| compound | space group | case | method | remark | result |
|---|---|---|---|---|---|
| SnGe | P63mc | - | DFT (PBE) | without LO-TO splitting | ω_max(Γ) 226 cm^-1 |
| NbTiSr2O6 | P4/mmm | -3% biaxial strain parallel to (001) | DFT (PBE) | doubtful: the k-mesh, or the interpolation on it, may be too coarse | N(E) within ~0.2 eV of EF 0.193 states/eV per atom |
| HfCr8B12 | Immm | - | DFT (PBE) | - | average volume per atom 8.4 Å^3/atom |
| CuNiAl | I4mm | - | DFT (PBEsol) | - | E_f -0.36 eV atom⁻¹ |
| Cu2AuI3 | P3m1 | +1.2% [11-20] uniaxial strain | DFT (PBEsol) | - | mean ε_trans -0.421 % |
| GeY2O4 | I4/mmm | - | LAK | doubtful: it includes the strain energy of another functional's geometry | E_f -2.38 eV atom⁻¹ |
| Sr2NCl | R-3m | - | DFT (PBEsol) | - | lowest optical-branch frequency at the BZ center (negative for an imaginary mode) 108.5 cm^-1 |
| MgVOs2C4 | P4mm | - | PET-OMAD-S (machine-learned potential) | - | E_f 0.67 eV atom⁻¹ |
| NbTa2CN2 | P3m1 | - | MS2 | - | N(E) within ~0.2 eV of EF 0.396 states/eV per atom |
| AlNiCoRu | F-43m | - | WC | - | N(E) within ~0.2 eV of EF 1.027 states/eV per atom; mean Fermi velocity ⟨vF⟩ 1.911 10⁵ m/s; electron spin polarization in an energy window around EF 21.68 %; largest local magnetic moment (spin contribution) 0.937 Bohr magnetons |
| SnSrLi2S4 | I-42m | under uniaxial strain of +2.4% in the [100] direction, other dimensions fixed | DFT (PBEsol) | - | average electron effective mass 0.46 m_e |
| copper aluminium disulphide | I-42d | in the CuAlSe2 lattice | DFT (PBE) | - | lowest optical-branch frequency at the BZ center (negative for an imaginary mode) 34.58 cm^-1 |